[harmonic transition-state theory on optB88-vdW//rev-vdW-DF2] CH3C* dissociating to CH2C* + H* on Al/Cu-terminated η2-CuAl(001) (b < c < a) (remark: the same calculation in rev-vdW-DF2 missed its lab check on barriers): log10 k_fwd (s⁻¹) at 200 °C = 0.1, log10 k_fwd (s⁻¹) at 300 °C = 2.2, log10 k_fwd (s⁻¹) at 400 °C = 3.7, log10 of the reverse reaction rate per site in s⁻¹ at unit coverages and 300 °C = 3.9
[harmonic transition-state theory on optB88-vdW//rev-vdW-DF2] reaction Ru(Me-amd)2(CO)2* → Ru(Me-amd)(CO)2* + Me-amd* on Ru(10-15) precovered with 5.9 CO per nm², 1.69 nm² cell, Me-amd: N,N'-dimethylacetamidinate (remark: the same calculation in rev-vdW-DF2 missed its lab check on clean surfaces' barriers; may be too fast, as any rise to the separated fragments isn't counted): log10 k_fwd (s⁻¹) at 200 °C = 11.2, log10 k_fwd (s⁻¹) at 300 °C = 11.5, log10 k_fwd (s⁻¹) at 400 °C = 11.8
[harmonic transition-state theory on optB88-vdW//rev-vdW-DF2] reaction Co(CH2CHCH2)(CO)3* → Co(CO)3* + CH2CHCH2* on Si-terminated CoSi2(111) precovered with 5.4 CH3 per nm², surface cell area 1.49 nm² (remark: the same calculation in rev-vdW-DF2 missed its lab check on clean surfaces' barriers; the surface itself rearranges; the barrier may be far too high, as the path may not begin at the reactant's lowest pose; a lower path may have been missed; may be too fast, as any rise to the separated fragments isn't counted): log10 k_fwd (s⁻¹) at 200 °C = -4.5, log10 k_fwd (s⁻¹) at 300 °C = -0.8, log10 k_fwd (s⁻¹) at 400 °C = 1.7
[harmonic transition-state theory on optB88-vdW//rev-vdW-DF2] elementary step SiHF3* → SiF3* + H* on the Si-terminated ZrSi2(021) surface, axes c < a < b (remark: the same calculation in rev-vdW-DF2 missed its lab check on barriers): log10 k_fwd (s⁻¹) at 200 °C = 9.7, log10 k_fwd (s⁻¹) at 300 °C = 10.0, log10 k_fwd (s⁻¹) at 400 °C = 10.3, log10 of the reverse reaction rate per site in s⁻¹ at unit coverages and 300 °C = 1.5, reactive sticking coefficient at 300 °C (log10) = -2.9
[harmonic transition-state theory on optB88-vdW//rev-vdW-DF2] the reaction SiH3CH3* → SiH2CH3* + H* on Ni-terminated δ-Ni2Si(100) (axes b < a < c) precovered with 7.6 CH3 per nm², 1.05 nm² cell (remark: the same calculation in rev-vdW-DF2 missed its lab check on clean surfaces' barriers; the layer rearranges into a higher form than its reference, and a lower one may exist; the search may have missed a lower arrangement of the layer; getting through the layer probably has a higher barrier): log10 k_fwd (s⁻¹) at 200 °C = 3.4, log10 k_fwd (s⁻¹) at 300 °C = 4.5, log10 k_fwd (s⁻¹) at 400 °C = 5.3, log10(sr) at 300 °C, with sr the reactive sticking coefficient without blocking by the layer = -7.6
[harmonic transition-state theory on RPBE//rev-vdW-DF2] reaction AlH3(N(CH3)3)* → AlH3* + N(CH3)3* on Al/Sc-terminated Al3Sc(111) precovered with 3.4 N(CH3)2 per nm², surface cell area 1.16 nm² (remark: the layer rearranges into a higher form than its reference, and a lower one may exist; an adsorbed state may be short-lived; only an estimate, as no saddle converged; may be too fast, as any rise to the separated fragments isn't counted; the reactant is unbound in this method, so this means little): log10 k_fwd (s⁻¹) at 200 °C = 11.3, log10 k_fwd (s⁻¹) at 300 °C = 11.7, log10 k_fwd (s⁻¹) at 400 °C = 12.0
[harmonic transition-state theory on optB88-vdW//rev-vdW-DF2] reaction Ni(dmap)2* + H* → Ni(dmap)* + Hdmap* on Ni/Si-terminated NiSi(010) (axes b < a < c), Hdmap: 1-dimethylamino-2-propanol, dmap: 1-dimethylamino-2-propoxide (remark: the same calculation in rev-vdW-DF2 missed its lab check on barriers; the surface itself rearranges; the path's real top is probably higher; only an estimate, as no saddle converged): log10 k_fwd (s⁻¹ per site, unit coverages) at 200 °C = 2.3, log10 k_fwd (s⁻¹ per site, unit coverages) at 300 °C = 3.9, log10 k_fwd (s⁻¹ per site, unit coverages) at 400 °C = 5.1, log10 of the reverse reaction rate per site in s⁻¹ at unit coverages and 300 °C = -0.4
[harmonic transition-state theory on RPBE//rev-vdW-DF2] reaction SiH3N(CH3)2* → N(CH3)2* + SiH3* on Si-terminated C54-TiSi2(111) precovered with 3.9 (Cp) per nm², surface cell area 1.82 nm² (remark: it may split as it lands; the layer has a lower arrangement that the search missed; the surface itself rearranges; the layer rearranges into a higher form than its reference, and a lower one may exist; getting through the layer probably has a higher barrier; may be too fast, as any rise to the separated fragments isn't counted; the reactant is unbound in this method, so this means little): log10 k_fwd (s⁻¹) at 200 °C = -10.2, log10 k_fwd (s⁻¹) at 300 °C = -6.8, log10 k_fwd (s⁻¹) at 400 °C = -4.3
[harmonic transition-state theory on RPBE//rev-vdW-DF2] MoI4* → MoI3* + I* on Mo(110) precovered with 10.7 O/nm², surface cell area 1.12 nm² (remark: the layer rearranges into a higher form than its reference, and a lower one may exist; it may split as it lands; the layer has a lower arrangement that the search missed; the saddle has no imaginary mode on a rigid slab; may be too fast, as any rise to the separated fragments isn't counted): log10 k_fwd (s⁻¹) at 200 °C = 2.9, log10 k_fwd (s⁻¹) at 300 °C = 4.6, log10 k_fwd (s⁻¹) at 400 °C = 5.8
[harmonic transition-state theory on r2SCAN+rVV10//rev-vdW-DF2] elementary step Rh(CH2CHCH2)(CH2CHCH)* + * → Rh(CH2CHCH2)* + CH2CHCH* on Rh(100) (remark: the same calculation in rev-vdW-DF2 missed its lab check on barriers): log10 k_fwd (s⁻¹) at 200 °C = 10.0, log10 k_fwd (s⁻¹) at 300 °C = 10.5, log10 k_fwd (s⁻¹) at 400 °C = 10.9, log10 of the reverse reaction rate per site in s⁻¹ at unit coverages and 300 °C = 10.3
[harmonic transition-state theory on r2SCAN+rVV10//rev-vdW-DF2] the reaction Ir(EtCp)(CO)2* → Ir(CO)2* + (EtCp)* on Ir(111) precovered with 1.9 (EtCp) per nm², 1.61 nm² cell (remark: the same calculation in rev-vdW-DF2 missed its lab check on clean surfaces' barriers; an adsorbate's ring lies on the surface, and has nearly left its metal; the barrier may be too high, as the path starts above the reactants' lowest state; may be too fast, as any rise to the separated fragments isn't counted): log10 k_fwd (s⁻¹) at 200 °C = 5.6, log10 k_fwd (s⁻¹) at 300 °C = 7.0, log10 k_fwd (s⁻¹) at 400 °C = 7.9
[harmonic transition-state theory on RPBE//rev-vdW-DF2] surface dissociation step CHOH* + * → HCO* + H* on Al/Ru-terminated RuAl(110) (remark: further bonds break past the saddle): log10 k_fwd (s⁻¹) at 200 °C = 8.9, log10 k_fwd (s⁻¹) at 300 °C = 9.7, log10 k_fwd (s⁻¹) at 400 °C = 10.3, log10 of the reverse reaction rate per site in s⁻¹ at unit coverages and 300 °C = 1.9
[harmonic transition-state theory on RPBE//rev-vdW-DF2] reaction Hf(N(CH3)2)3Cp(NH)* → Hf(HN(CH3)2)(N(CH3)2)2CpN* on Hf/N-terminated HfN(100): log10 k_fwd (s⁻¹) at 200 °C = -5.4, log10 k_fwd (s⁻¹) at 300 °C = -1.9, log10 k_fwd (s⁻¹) at 400 °C = 0.5, decadic logarithm of the backward rate coefficient in s⁻¹ at 300 °C = 1.6
[harmonic transition-state theory on optB88-vdW//rev-vdW-DF2] the reaction SiCl4* → SiCl3* + Cl* on Co/Si-terminated CoSi(100) precovered with 1.9 (Cp) per nm², 1.56 nm² cell (remark: the same calculation in rev-vdW-DF2 missed its lab check on clean surfaces' barriers; DFT didn't follow the whole path; may be too fast, as any rise to the separated fragments isn't counted): log10 k_fwd (s⁻¹) at 200 °C = 8.4, log10 k_fwd (s⁻¹) at 300 °C = 9.1, log10 k_fwd (s⁻¹) at 400 °C = 9.6
[harmonic transition-state theory on rev-vdW-DF2] Al(CH3)2Cl* → Al(CH3)Cl* + CH3* step on a mixed Al/Ni-terminated NiAl(110) slab carrying 3.2 co-adsorbed CH2CHCH2 per nm², surface cell area 0.94 nm² (remark: this method missed its lab check on clean surfaces' barriers; the barrier may be too high, as the path starts above the reactants' lowest state; the saddle has no imaginary mode on a rigid slab; may be too fast, as any rise to the separated fragments isn't counted): log10 k_fwd (s⁻¹) at 200 °C = 5.1, log10 k_fwd (s⁻¹) at 300 °C = 6.4, log10 k_fwd (s⁻¹) at 400 °C = 7.2, log10(sr) at 300 °C, with sr the reactive sticking coefficient without blocking by the layer = -3.2
[harmonic transition-state theory on r2SCAN+rVV10//rev-vdW-DF2] CH2NH* dissociation into CH2N* + H* on ScSi(010) (Sc/Si termination, c < a < b setting) (remark: the same calculation in rev-vdW-DF2 missed its lab check on barriers): log10 k_fwd (s⁻¹) at 200 °C = 2.0, log10 k_fwd (s⁻¹) at 300 °C = 3.9, log10 k_fwd (s⁻¹) at 400 °C = 5.3, log10 of the reverse reaction rate per site in s⁻¹ at unit coverages and 300 °C = 1.4, reactive sticking coefficient at 300 °C (log10) = 0.0
[harmonic transition-state theory on rev-vdW-DF2] SiH3CH3* dissociation into SiH2CH3* and H* on the Si-terminated (112) surface of tetragonal WSi2 with 6.4 preadsorbed Br atoms per nm², surface cell area 1.24 nm² (remark: this method missed its lab check on clean surfaces' barriers; the surface itself rearranges; the layer has a lower arrangement that the search missed): log10 k_fwd (s⁻¹) at 200 °C = 1.6, log10 k_fwd (s⁻¹) at 300 °C = 3.0, log10 k_fwd (s⁻¹) at 400 °C = 4.0
[harmonic transition-state theory on r2SCAN+rVV10//rev-vdW-DF2] splitting of surface-bound C2H6 into 2 surface-bound CH3 fragments on aluminum-terminated Ni2Al3(10-11) (remark: the same calculation in rev-vdW-DF2 missed its lab check on barriers): log10 k_fwd (s⁻¹) at 200 °C = -9.3, log10 k_fwd (s⁻¹) at 300 °C = -5.5, log10 k_fwd (s⁻¹) at 400 °C = -2.7, log10 of the reverse reaction rate per site in s⁻¹ at unit coverages and 300 °C = -14.2, reactive sticking coefficient at 300 °C (log10) = -17.3
[harmonic transition-state theory on r2SCAN+rVV10//rev-vdW-DF2] dissociation of adsorbed CNH into CN* and H* on Al-terminated ZrAl3(110) (D0₂₃ structure) (remark: the same calculation in rev-vdW-DF2 missed its lab check on barriers): log10 k_fwd (s⁻¹) at 200 °C = 4.1, log10 k_fwd (s⁻¹) at 300 °C = 5.8, log10 k_fwd (s⁻¹) at 400 °C = 7.0, log10 of the reverse reaction rate per site in s⁻¹ at unit coverages and 300 °C = 0.0
[harmonic transition-state theory on r2SCAN+rVV10//rev-vdW-DF2] the reaction PH* → H* + P* on Mo/Si-terminated tetragonal MoSi2(110) (remark: the same calculation in rev-vdW-DF2 missed its lab check on barriers; the saddle is mainly another motion than the bond's breaking): log10 k_fwd (s⁻¹) at 200 °C = 10.8, log10 k_fwd (s⁻¹) at 300 °C = 11.2, log10 k_fwd (s⁻¹) at 400 °C = 11.5, log10 of the reverse reaction rate per site in s⁻¹ at unit coverages and 300 °C = 4.7
[harmonic transition-state theory on RPBE//rev-vdW-DF2] surface reaction CH2CHCH2* → CH2CHCH* + H* over θ-CuAl2(101) (Al/Cu termination) (remark: the surface itself rearranges): log10 k_fwd (s⁻¹) at 200 °C = 0.1, log10 k_fwd (s⁻¹) at 300 °C = 2.3, log10 k_fwd (s⁻¹) at 400 °C = 3.9
[harmonic transition-state theory on rev-vdW-DF2] dissociation step *CCHCHCHCC → *CCHCHCHC + *C on the (111) facet of Pt (remark: this method missed its lab check on barriers): log10 k_fwd (s⁻¹) at 200 °C = 1.0, log10 k_fwd (s⁻¹) at 300 °C = 3.1, log10 k_fwd (s⁻¹) at 400 °C = 4.6, log10 of the reverse reaction rate per site in s⁻¹ at unit coverages and 300 °C = -1.1
[harmonic transition-state theory on r2SCAN+rVV10//rev-vdW-DF2] dissociation of CH3O* into HCHO* and H* on N-terminated ε-TaN(10-11) (remark: the same calculation in rev-vdW-DF2 missed its lab check on barriers): log10 k_fwd (s⁻¹) at 200 °C = 1.4, log10 k_fwd (s⁻¹) at 300 °C = 3.3, log10 k_fwd (s⁻¹) at 400 °C = 4.7, log10 of the reverse reaction rate per site in s⁻¹ at unit coverages and 300 °C = -3.6
[harmonic transition-state theory on optB88-vdW//rev-vdW-DF2] the reaction AlI3* → AlI2* + I* on Al-terminated Al3Ta(110) precovered with 7.2 Br per nm², 1.4 nm² cell (remark: the same calculation in rev-vdW-DF2 missed its lab check on clean surfaces' barriers; the surface itself rearranges; the layer rearranges into a lower form than its reference; an adsorbed state may be short-lived; the layer has a lower arrangement that the search missed; counts from the reactant's rearranged layer; may include a further rebuilding of the surface; may be too fast, as any rise to the separated fragments isn't counted): log10 k_fwd (s⁻¹) at 200 °C = 3.6, log10 k_fwd (s⁻¹) at 300 °C = 5.2, log10 k_fwd (s⁻¹) at 400 °C = 6.2